Computed values

crystal; symmetry; case; theory; remark; result
a single Zn adatom on bare monoclinic HfO2(-111); -; -; GGA-PBEsol; the same calculation in r2SCAN+rVV10 missed its lab check on metal adatoms; adsorption energy from the free atom (negative if bound) -0.375 eV
alpha-GaN; -; Liᵢ–Ca_Ga, defect charge of 0; r²SCAN; -; "Bader charge of Ga (mean over 3 atoms 3.8 Å from the defect's centre) 1.57 e; Bader charge of N (one atom 4.3 Å from the defect's centre) -1.63 e"
zircon (ZrSiO₄); -; Va_Zr–F_O, charge 0, spin 1/2, about C1 symmetry, nucleus: F with 1 Si at 1.62 Å and 1 Zr at 2.48 Å, part of the defect, 3.17 Å from the atom with the most spin; PBEsol on HSE06 geometries; "this charge is never the stable one; in a test radical the isotropic part was over 25% off the all-electron value"; "isotropic ¹⁹F hyperfine coupling a -2.22 MHz; axial ¹⁹F hyperfine coupling b (A∥ = a + 2b) 1.94 MHz"
2H-WS2 (P63/mmc) with V on 3.12% of the W sites (5.7×10²⁰ cm⁻³); -; bulk layered crystal, periodic array of neutral dopants, at the undoped r2SCAN+rVV10 lattice, no spin-orbit coupling; TASK on r²SCAN+rVV10 geometries; not checked against measurements; "energy of the conduction valley at 0.25 of the way from K to H relative to the band edge (undoped host) 0.022 eV; change on doping in the energy of the conduction valley at 0.25 of the way from K to H relative to the band edge -0.025 eV"
HfZrO4; Pc; Mg on Hf's site next to interstitial H, net spin 1 μB at charge +2 and 0 μB at charge +1, in a metastable form at charge +1; r²SCAN; "one charge would lose its carrier to a band; such energies were too low in their lab check"; vertical emission energy if radiative (electron capture at charge +2) 3.45 eV
a-In–Ga–Zn–O with cation ratio In:Ga:Zn = 1:3:6; -; "Zn atom (neighbours O at 1.95, 2.11 and 2.23 Å; H at 1.73 Å; nearest metal Zn at 2.67 Å; 1.66 Å from the defect) at an O vacancy with one H 2.3 Å away (charge -1; as H on metal; the missing O was bonded to 1 Ga and 3 Zn; the metals nearest to the vacant site are Ga at 1.5 Å, Zn at 1.7 Å, Zn at 1.7 Å, Zn at 2.6 Å and In at 3.4 Å)"; HSE06 on r²SCAN geometries; "such values missed their lab check; a learned potential made the glass; metals trap two of the electrons, and in HSE06 such forms are almost never as stable as charge +1"; "quadrupole coupling C_Q of ⁶⁷Zn -8.7 MHz; field-gradient asymmetry η 0.69"
gaseous Si(NCO)4; -; name: tetrakis(isocyanato)silane; G0W0@ωB97X-D3(BJ)//ωB97X-D3(BJ); -; "binding energy of occupied level 1 (counted from the highest, with levels of like energy grouped) 11.6 eV; binding energy of occupied level 2 (counted from the highest, with levels of like energy grouped) 12.6 eV; binding energy of occupied level 3 (counted from the highest, with levels of like energy grouped) 12.8 eV; binding energy of occupied level 4 (counted from the highest, with levels of like energy grouped) 16.6 eV; binding energy of occupied level 5 (counted from the highest, with levels of like energy grouped) 16.8 eV; binding energy of occupied level 6 (counted from the highest, with levels of like energy grouped) 17.9 eV"
a-SiO₂ (4.1 OH/nm²); -; loss peak (mostly the bend of OH bonded to Hf and Si) in the infrared difference spectrum (after less before, reacting groups only, field normal to the surface, 20 cm-1 line width) of the step O-H* + O-Hf(OH)3* → (O)2Hf(OH)2* + H2O (earlier: HfCl4 binds at O-H and loses Cl as HCl, then H2O replaces the grafted group's Cl with OH, releasing HCl (three times)), simulation cell of 1.5 nm²; r²SCAN+rVV10; "not checked against measurements; one small patch, and a learned potential made the glass; the product may have lower forms"; infrared intensity lost (per cell, as that of one line of the same height) 100 km/mol
bare (110)-oriented rutile GeO₂ surface; -; etch step CH2F2(g) → CH2F (on 1 O) + F (on 1 Ge) (CH2F2 breaking its C-F bond), in-plane cell area of 1.07 nm²; transition-state theory on rev-vdW-DF2//r²SCAN+rVV10; "not checked against measurements; sensitive to the slab's thickness"; "log10 of the rate of crossing the barrier in s⁻¹ (from the gas at 1 Torr, per free site, 25 °C) -9.5; log10 of the rate of crossing the barrier in s⁻¹ (from the gas at 1 Torr, per free site, 250 °C) -5.0; log10 of the rate of crossing the barrier in s⁻¹ (from the gas at 1 Torr, per free site, 600 °C) -2.4; log10 of the rate constant of crossing the barrier in s⁻¹ (from the adsorbed state, 25 °C) -7.5; log10 of the rate constant of crossing the barrier in s⁻¹ (from the adsorbed state, 250 °C) 1.0; log10 of the rate constant of crossing the barrier in s⁻¹ (from the adsorbed state, 600 °C) 5.6"
reaction CH2C* → CH2* + C* on Al-terminated D023-ZrAl3(110); -; -; rev-vdW-DF2; this method missed its lab check; activation barrier from the adsorbed reactant 1.62 eV
hexagonal Re; P6₃/mmc, #194; Os in solid solution; RPBE on r²SCAN geometries; the same calculation in r2SCAN missed its lab check on differences between solutes; equilibrium activation energy of diffusion by vacancies, from its most stable site 5.21 eV
aqueous reaction of water with the SiGe model cluster SiH₂(GeH₃)-GeH₃ that breaks the Si–Ge bond; -; no further explicit waters, etchant at 1 mol/L, direct path with no adduct; ωB97M-V/SMD//B3LYP-D4; this method missed its lab check; "Gibbs energy of the reactant complex relative to the separated reactants (25 °C) 11.5 kJ/mol; Gibbs energy of the transition state relative to the separated reactants (Si-O forms, Si-Ge breaks and H transfer, 25 °C) 161.1 kJ/mol; Gibbs energy of the product complex relative to the separated reactants (25 °C) -36.0 kJ/mol"
a 5-atom Pd cluster on Ag(111); -; lowest heaped or upright form; r²SCAN+rVV10; -; "shortest Pd-Pd distance within the cluster 2.62 Å; shortest distance to a surface Ag atom 2.63 Å; net Bader charge on the cluster -0.47 e; net Hirshfeld spin moment on the cluster 0.0 μB; adhesion energy against the free cluster frozen in this shape (positive if bound) 7.69 eV"
diamond cubic Si; Fd-3m; Ge on Si's site next to Se on Si's site, net spin 1 μB at charge +1 and 0 μB at charge 0; DD-r²SCAN; such values missed their lab check; "vertical emission energy if radiative (electron capture at charge +1) 0.25 eV; vertical photoionization energy (electron release from charge 0) 0.29 eV; vertical emission energy if radiative (hole capture at charge 0) 0.86 eV; vertical photoionization energy (hole release from charge +1) 0.89 eV"
gaseous Os(C10H16)(cod) (C10H16 has SMILES C=C[CH-]CCC(C)=C([CH2-])C); -; from the crystal with space group Pbca, 8 formula units per primitive cell, hypothetical packing copied from the Ru analogue; rev-vdW-DF2; -; "dipole moment 1.31 D; mean Os-C bond length 2.229 Å"
hafnon (HfSiO₄); -; Hᵢ–Si_Hf, charge-state-specific ground-state geometry; HSE; not checked against measurements; "lowest principal value of the elastic dipole (positive if it expands the crystal) (charge -1, Fermi level at the valence band top) 8.1 eV; middle principal value of the elastic dipole (positive if it expands the crystal) (charge -1, Fermi level at the valence band top) 13.7 eV; highest principal value of the elastic dipole (positive if it expands the crystal) (charge -1, Fermi level at the valence band top) 17.5 eV"
tetragonal Ru₂Al₃; I4/mmm, #139; unsupported (101) film with a thickness of 1.86 nm, made, [010] transport at 300 K, 31-atomic-layer slab with two Al-terminated surfaces, each cleaved 0.58 Å above the underlying Al layer; RPBE on rescaled r²SCAN geometries; not checked against measurements; "ballistic conductance per width (Fermi level shifted by -0.2 eV) 11.9 G₀/nm; ballistic conductance per width (Fermi level shifted by -0.1 eV) 14.3 G₀/nm; ballistic conductance per width (Fermi level shifted by +0.1 eV) 10.9 G₀/nm; ballistic conductance per width (Fermi level shifted by +0.2 eV) 9.54 G₀/nm"
monoclinic ZrO2; P21/c; Ge on Zr's site next to Ge on Zr's site, charge -1, spin 1/2, about C1 symmetry, nucleus: Ge with 3 O at 1.83 to 1.87 Å, part of the defect and with the most spin; PBEsol on HSE06 geometries; "this charge is never the stable one; the isotropic part lacks core polarization"; "isotropic ⁷³Ge hyperfine coupling a -911 MHz; axial ⁷³Ge hyperfine coupling b (A∥ = a + 2b) -12.7 MHz"
gas-phase ligand exchange Sc(Me-amd)3 + BH3 → ScH(Me-amd)2 + BH2N(C(CH3)(NCH3))(CH3); -; Me-amd: N,N'-dimethylacetamidinate; r²SCAN-D4//ωB97X-D3(BJ); "not checked against measurements; a lower saddle may exist"; transition-state enthalpy at 298 K (relative to the separated reactants, singlet path, step 1 of 2) -10.0 kJ/mol
amorphous Si₃N₄ with one added Fe atom; -; q = -1, midgap Fermi level, mean over the most stable site in each supercell; r²SCAN+rVV10 on r²SCAN geometries; "not checked against measurements; a learned potential made the glass; the guest binds to a flaw of the glass in some cells"; "solution energy (against bulk Fe) 1.81 eV; solution energy (against a free Fe atom) -3.07 eV"
interstitial Ti impurity in hydrogenated silicon nitride dielectric (amorphous SiN:H, [H] = 20 at.%); -; q = +3, midgap Fermi level, mean over the most stable site in each supercell; PBEsol on r²SCAN geometries; "not checked against measurements; the glass is a bond-switching model"; "solution energy (against bulk Ti) 2.49 eV; solution energy (against a free Ti atom) -3.34 eV"
bare RuAl(110) surface; -; "F atom (bonded to C; one of 6 alike) of intact adsorbed hexafluoroacetylacetone (enol), adsorbate coverage of 1.00 per nm²"; r²SCAN ΔSCF on r²SCAN+rVV10 geometries; not checked against measurements; "core-level F 1s binding-energy shift (relative to F bonded to C in gaseous Hhfac, a mean over 6 such atoms, after adding the adsorbate-free surface's work function) -2.29 eV; initial-state part of the F 1s shift (relative to F bonded to C in gaseous Hhfac, a mean over 6 such atoms, after adding the adsorbate-free surface's work function) -0.33 eV; final-state (screening) part of the F 1s shift (relative to F bonded to C in gaseous Hhfac, a mean over 6 such atoms, after adding the adsorbate-free surface's work function) -1.96 eV"
hydroxylated α-Al2O3(0001), with 5.1 terminal OH and 5.1 bridging OH per nm²; -; recoil ejection of Al(OH) from the surface, single trajectory, recoil energy 14.98 eV, whole Al(OH) group kicked along the outward surface normal, 3 Al–O bonds to the surface, group's Al atom 2.31 Å below the topmost atom, 1.37 nm² cell, 0 K; r²SCAN molecular dynamics; -; magnetic moment within the Al(OH)'s atomic spheres (at 108.79 fs) 0.09 μB
bilayer of α-In₂Se₃-type In₂S₃ (fourfold side up) on α-In₂Se₃-type In₂S₃ (fourfold side down) sliding from AbBcA BaCcB to AbBcA CbAaC stacking; -; stacking written from the bottom layer up, anion sites capitalized; rev-vdW-DF2; "not checked against measurements; a layer's own planes slip at some shifts, so it may keep its form only by symmetry"; peak interlayer shear stress 388 MPa